- trigonal Mg6Se5O in P31m: r2SCAN-L ΔE_mix vs. P63mc MgSe and P63mc MgO 60.88 meV atom⁻¹